Computed values

Crystal  Symmetry  Functional  Width of the energy range where the principal components of Re ε differ in sign [eV]  Average interband contribution to Im(ε) in the 800–2500 nm range
tetragonal Co7Fe  P4/mmm, no. 123  r2SCAN  0.00  27
orthorhombic Ag3Zr  Pmmn, no. 59  r2SCAN  0.00  30
tetragonal Zn7PtLa2  P-4m2, no. 115  r2SCAN  0.00  44
tetragonal Sn2Cu5Ti  P4/mmm, no. 123  r2SCAN  0.00  28